Computed values

Crystal, Symmetry, Theory, Lattice constant a [Å], Cell parameter along the c axis [Å]
GaPd6Ba2As, "R-3m, #166", r²SCAN, 6.666, 17.08